DFT results

1. KNa3SiCN4 (Cm): r²SCAN mean distance from K to its 5 nearest neighbours 2.704 Å, mean distance from Na to its 5 nearest neighbours 2.631 Å